Simulation summary

With DFT-HSE06, we obtain for the (10-10) face of LiCrSe2 (lithium chromium selenide) [P-3m1] (9.5 Å thick film) an ionization energy of 6.07 eV.
Calculations on the (11-20) face of MgHg2Zn2Te5 (magnesium mercury zinc telluride) [R3m] (8.9 Å thick film) with HISS yield an ionization energy of 5.93 eV.
Calculations on the (1 1 0) face of Cs2S (cesium sulfide) [Pnma] (13.5 Å thick film) with DFT-PBEsol yield an ionization energy of 2.69 eV.
Calculations on the (100) surface of Cd4HgSSe4 [Imm2] (4.3 Å film) with HISS yield an ionization energy of 6.53 eV.